{"formula": "Bi2SnTi8", "sg": "C2/m", "xc": "r²SCAN", "plasma frequency [eV]": 1.31, "RMS Fermi velocity [×10⁵ m/s]": 1.52, "λ × ρ0 [×10⁻¹⁶ Ω m²]": 47.6, "min. plasma freq. [eV]": 0.71, "ωp,max [eV]": 1.60, "resistivity–mean free path product along the best axis [×10⁻¹⁶ Ω m²]": 34.3}
{"formula": "rhombohedral Cr2Se3", "sg": "R-3", "xc": "r²SCAN", "plasma frequency [eV]": 0.57, "RMS Fermi velocity [×10⁵ m/s]": 2.91, "λ × ρ0 [×10⁻¹⁶ Ω m²]": 480, "min. plasma freq. [eV]": 0.38, "ωp,max [eV]": 0.83, "resistivity–mean free path product along the best axis [×10⁻¹⁶ Ω m²]": 243}
{"formula": "Pd12IrFe3", "sg": "P4/mmm", "xc": "r²SCAN", "plasma frequency [eV]": 4.80, "RMS Fermi velocity [×10⁵ m/s]": 4.31, "λ × ρ0 [×10⁻¹⁶ Ω m²]": 12.5, "min. plasma freq. [eV]": 4.42, "ωp,max [eV]": 4.98, "resistivity–mean free path product along the best axis [×10⁻¹⁶ Ω m²]": 11.4}
{"formula": "FeMgLa2Ca", "sg": "P4/mmm", "xc": "r²SCAN", "plasma frequency [eV]": 1.77, "RMS Fermi velocity [×10⁵ m/s]": 2.60, "λ × ρ0 [×10⁻¹⁶ Ω m²]": 44.3, "min. plasma freq. [eV]": 1.42, "ωp,max [eV]": 1.92, "resistivity–mean free path product along the best axis [×10⁻¹⁶ Ω m²]": 38.9}
{"formula": "Y6CAs2", "sg": "P21/c", "xc": "r²SCAN", "plasma frequency [eV]": 1.25, "RMS Fermi velocity [×10⁵ m/s]": 1.90, "λ × ρ0 [×10⁻¹⁶ Ω m²]": 65.6, "min. plasma freq. [eV]": 1.18, "ωp,max [eV]": 1.37, "resistivity–mean free path product along the best axis [×10⁻¹⁶ Ω m²]": 50.7}
{"formula": "Heusler YPd2Pb", "sg": "Fm-3m", "xc": "r²SCAN", "plasma frequency [eV]": 5.16, "RMS Fermi velocity [×10⁵ m/s]": 6.66, "λ × ρ0 [×10⁻¹⁶ Ω m²]": 13.2}
{"formula": "MnCr4", "sg": "I4/m", "xc": "r²SCAN", "plasma frequency [eV]": 2.45, "RMS Fermi velocity [×10⁵ m/s]": 2.27, "λ × ρ0 [×10⁻¹⁶ Ω m²]": 20.6, "min. plasma freq. [eV]": 2.42, "ωp,max [eV]": 2.51, "resistivity–mean free path product along the best axis [×10⁻¹⁶ Ω m²]": 20.3}
{"formula": "Rb2FrAs", "sg": "Cmcm", "xc": "r²SCAN+rVV10", "plasma frequency [eV]": 0.61, "RMS Fermi velocity [×10⁵ m/s]": 2.37, "λ × ρ0 [×10⁻¹⁶ Ω m²]": 472, "min. plasma freq. [eV]": 0.59, "ωp,max [eV]": 0.64, "resistivity–mean free path product along the best axis [×10⁻¹⁶ Ω m²]": 419}
{"formula": "Ga2Pd2ScBa", "sg": "P-3m1", "xc": "r²SCAN", "plasma frequency [eV]": 3.72, "RMS Fermi velocity [×10⁵ m/s]": 4.06, "λ × ρ0 [×10⁻¹⁶ Ω m²]": 16.1, "min. plasma freq. [eV]": 2.25, "ωp,max [eV]": 4.27, "resistivity–mean free path product along the best axis [×10⁻¹⁶ Ω m²]": 13.0}
{"formula": "Ag6SiF12", "sg": "R-3", "xc": "r²SCAN", "plasma frequency [eV]": 0.59, "RMS Fermi velocity [×10⁵ m/s]": 0.70, "λ × ρ0 [×10⁻¹⁶ Ω m²]": 106, "min. plasma freq. [eV]": 0.30, "ωp,max [eV]": 0.69, "resistivity–mean free path product along the best axis [×10⁻¹⁶ Ω m²]": 78.2}
{"formula": "ZnRuCoY2", "sg": "Imm2", "xc": "r²SCAN", "plasma frequency [eV]": 3.20, "RMS Fermi velocity [×10⁵ m/s]": 3.37, "λ × ρ0 [×10⁻¹⁶ Ω m²]": 18.0, "min. plasma freq. [eV]": 2.36, "ωp,max [eV]": 3.78, "resistivity–mean free path product along the best axis [×10⁻¹⁶ Ω m²]": 13.2}
{"formula": "Fe3Ta2Ge", "sg": "P6_3/mmc", "xc": "r²SCAN", "plasma frequency [eV]": 2.10, "RMS Fermi velocity [×10⁵ m/s]": 1.61, "λ × ρ0 [×10⁻¹⁶ Ω m²]": 19.7, "min. plasma freq. [eV]": 1.88, "ωp,max [eV]": 2.49, "resistivity–mean free path product along the best axis [×10⁻¹⁶ Ω m²]": 15.5}
{"formula": "Zn2Ag3Mg2", "sg": "C2/m", "xc": "r²SCAN", "plasma frequency [eV]": 7.39, "RMS Fermi velocity [×10⁵ m/s]": 11.6, "λ × ρ0 [×10⁻¹⁶ Ω m²]": 10.8, "min. plasma freq. [eV]": 7.26, "ωp,max [eV]": 7.52, "resistivity–mean free path product along the best axis [×10⁻¹⁶ Ω m²]": 10.7}
{"formula": "La3Pd3Ga8", "sg": "Immm", "xc": "r²SCAN", "plasma frequency [eV]": 2.73, "RMS Fermi velocity [×10⁵ m/s]": 3.64, "λ × ρ0 [×10⁻¹⁶ Ω m²]": 27.8, "min. plasma freq. [eV]": 2.50, "ωp,max [eV]": 3.01, "resistivity–mean free path product along the best axis [×10⁻¹⁶ Ω m²]": 24.7}
{"formula": "TaPd12Zn3", "sg": "P4/mmm", "xc": "r²SCAN", "plasma frequency [eV]": 3.71, "RMS Fermi velocity [×10⁵ m/s]": 3.11, "λ × ρ0 [×10⁻¹⁶ Ω m²]": 13.5, "min. plasma freq. [eV]": 2.63, "ωp,max [eV]": 4.15, "resistivity–mean free path product along the best axis [×10⁻¹⁶ Ω m²]": 10.9}
{"formula": "MoRh6Pt2", "sg": "C2/m", "xc": "r²SCAN", "plasma frequency [eV]": 4.57, "RMS Fermi velocity [×10⁵ m/s]": 3.38, "λ × ρ0 [×10⁻¹⁶ Ω m²]": 8.96, "min. plasma freq. [eV]": 4.44, "ωp,max [eV]": 4.72, "resistivity–mean free path product along the best axis [×10⁻¹⁶ Ω m²]": 8.45}
{"formula": "In3AgMg4Ba2", "sg": "P-4m2", "xc": "r²SCAN", "plasma frequency [eV]": 3.63, "RMS Fermi velocity [×10⁵ m/s]": 5.47, "λ × ρ0 [×10⁻¹⁶ Ω m²]": 21.8, "min. plasma freq. [eV]": 2.48, "ωp,max [eV]": 4.08, "resistivity–mean free path product along the best axis [×10⁻¹⁶ Ω m²]": 17.6}
{"formula": "Ir4Mg8La", "sg": "I4/mmm", "xc": "r²SCAN", "plasma frequency [eV]": 3.93, "RMS Fermi velocity [×10⁵ m/s]": 4.92, "λ × ρ0 [×10⁻¹⁶ Ω m²]": 16.9, "min. plasma freq. [eV]": 3.06, "ωp,max [eV]": 4.30, "resistivity–mean free path product along the best axis [×10⁻¹⁶ Ω m²]": 14.7}
{"formula": "ScPtRa2O6", "sg": "Fm-3m", "xc": "r²SCAN", "plasma frequency [eV]": 1.49, "RMS Fermi velocity [×10⁵ m/s]": 1.58, "λ × ρ0 [×10⁻¹⁶ Ω m²]": 36.7, "current spin polarisation P [%]": -100}
{"formula": "TiAl28", "sg": "I-43m", "xc": "r²SCAN", "plasma frequency [eV]": 4.90, "RMS Fermi velocity [×10⁵ m/s]": 5.56, "λ × ρ0 [×10⁻¹⁶ Ω m²]": 12.6}
{"formula": "SnNi9Cr2", "sg": "P4/mmm", "xc": "r²SCAN", "plasma frequency [eV]": 2.63, "RMS Fermi velocity [×10⁵ m/s]": 1.75, "λ × ρ0 [×10⁻¹⁶ Ω m²]": 14.9, "min. plasma freq. [eV]": 2.08, "ωp,max [eV]": 2.87, "resistivity–mean free path product along the best axis [×10⁻¹⁶ Ω m²]": 12.6}
{"formula": "BiBa6Te2I3", "sg": "C2/m", "xc": "r²SCAN+rVV10", "plasma frequency [eV]": 3.02, "RMS Fermi velocity [×10⁵ m/s]": 6.44, "λ × ρ0 [×10⁻¹⁶ Ω m²]": 35.6, "min. plasma freq. [eV]": 2.93, "ωp,max [eV]": 3.08, "resistivity–mean free path product along the best axis [×10⁻¹⁶ Ω m²]": 34.9}
{"formula": "Pt3Pd12Ir", "sg": "P4/mmm", "xc": "r²SCAN", "plasma frequency [eV]": 5.09, "RMS Fermi velocity [×10⁵ m/s]": 3.09, "λ × ρ0 [×10⁻¹⁶ Ω m²]": 7.24, "min. plasma freq. [eV]": 4.53, "ωp,max [eV]": 5.36, "resistivity–mean free path product along the best axis [×10⁻¹⁶ Ω m²]": 6.51}
{"formula": "IrNi2Cr", "sg": "P4/mmm", "xc": "r²SCAN", "plasma frequency [eV]": 5.39, "RMS Fermi velocity [×10⁵ m/s]": 3.67, "λ × ρ0 [×10⁻¹⁶ Ω m²]": 7.00, "min. plasma freq. [eV]": 5.14, "ωp,max [eV]": 5.84, "resistivity–mean free path product along the best axis [×10⁻¹⁶ Ω m²]": 5.81}